Computed values

compound & system & method & remark & oxygen-17 quadrupolar coupling C_Q [MHz] \\
\hline
InGaZnO₄ (amorphous, low density, 5.24 g/cm³) & O atom (bonded to 1 Ga and 2 Zn; 3.31 Å from the defect) at an O vacancy (charge +2; the missing O was bonded to 1 In and 2 Zn; nearest metals Zn at 2.2 Å, In at 2.4 Å, Zn at 3.0 Å, Ga at 3.1 Å and Ga at 3.2 Å) & HSE06 on r2SCAN geometries & such values missed their lab check; a learned potential made the glass & 5.77 \\